Simulation summary

formula	space group	case	theory	result
Ti<sub>2</sub>CN	P-1	silicon substitutional on carbon (site 1 of 2), 1 out of 6	PBEsol	density of electronic states g(E) within roughly 0.4 eV on either side of the Fermi level 0.338 states/eV per atom
SrPd4Ag	F-43m	-	MACE-MPA-0 (machine-learned potential)	B<sub>0</sub> 82 GPa
RhPt2Pd8	C2/m	(110) surface, 11.2 Å film	PBEsol	WF 5.13 eV
SrS3	Aea2	(010) surface, 4.0 Å film	optB88-vdW	calculated direct band gap 1.485 eV
Hf<sub>2</sub>Ru<sub>6</sub>C	Fm-3m	nitrogen substitutional on carbon, 1 out of 4	r²SCAN	substitution energy -0.12 eV
HfFeGe	I4/mmm	-	PBEsol+SOC	calculated band-gap energy 0.00 eV
Cs4Cl3Br	Cmmm	I substituting for Cl (site 2 of 2), 1 in 12	r²SCAN	substitution energy 0.79 eV
IrCo<sub>2</sub>Ga	F-43m	-	HSE06	density of electronic states g(E) within roughly 0.4 eV on either side of the Fermi level 0.362 states/eV per atom; spin polarization near the Fermi level -38.36 %; highest spin moment of any atom 2.051 Bohr magnetons
Co<sub>2</sub>Cu<sub>2</sub>Al	R-3m	-	PBEsol	density of electronic states g(E) within roughly 0.2 eV on either side of the Fermi level 0.840 states/eV per atom; shear modulus (VRH average) 84.85 GPa; Young's modulus (Voigt–Reuss–Hill average) 221.2 GPa; C<sub>11</sub> 328.1 GPa; C<sub>12</sub> 117.0 GPa; C<sub>13</sub> 106.4 GPa
Cs<sub>3</sub>RbHg<sub>2</sub>Sn<sub>2</sub>	Pm	barium substitutional on rubidium, 1 out of 4	r²SCAN	lattice parameter a 6.879 angstrom; unit-cell edge length b 7.006 angstrom; unit-cell edge length c 7.825 angstrom; avg. dopant–NN distance (15 neighbors) 4.331 angstrom; change in average atomic volume -1.900 %
As2 Ba1 Cr1 Cu1	No. 119	(100) surface, film thickness 8.1 Å	PBEsol	magnetic moment 0.60 Bohr magnetons per atom
TiPo	P63/mmc	(10-10) surface, 12.9 Å film	r2SCAN+SOC	density of electronic states g(E) within roughly 0.2 eV on either side of the Fermi level 0.891 states/eV per atom